SOGGA run on CsNa₂Sb (Fm3̄m) (remark: doubtful) finished: average high-frequency dielectric constant = 10.06, long-wavelength refractive index n_∞ averaged over polarisation directions = 3.171
r²SCAN run on Cs₂ThBr₂I₄ (C2/m) finished: average high-frequency dielectric constant = 3.294, long-wavelength refractive index n_∞ averaged over polarisation directions = 1.815
r²SCAN run on Ba2Al2O5 (I-42m) finished: average high-frequency dielectric constant = 3.549, long-wavelength refractive index n_∞ averaged over polarisation directions = 1.884, Δn (n_e − n_o) = -0.002
r²SCAN run on thortveitite-type In₂Ge₂O₇ finished: average high-frequency dielectric constant = 3.583, long-wavelength refractive index n_∞ averaged over polarisation directions = 1.893
EV93 run on BaSrAuSb (F4̄3m) (remark: doubtful) finished: average high-frequency dielectric constant = 17.89, long-wavelength refractive index n_∞ averaged over polarisation directions = 4.230
r²SCAN run on Ba₃BrCl₅ (Amm2) finished: average high-frequency dielectric constant = 3.120, long-wavelength refractive index n_∞ averaged over polarisation directions = 1.766
PBEsol run on CaHSCl (P63mc) finished: average high-frequency dielectric constant = 3.030, long-wavelength refractive index n_∞ averaged over polarisation directions = 1.741, Δn (n_e − n_o) = -0.108
PBEsol run on wurtzite CdS (P6₃mc) (remark: doubtful) finished: average high-frequency dielectric constant = 6.259, long-wavelength refractive index n_∞ averaged over polarisation directions = 2.502; vs experimental value: electronic permittivity = 5.3 (hexagonal, 298 K), refractive index = 2.506 (greenockite, at 589 nm, anisotropic crystal)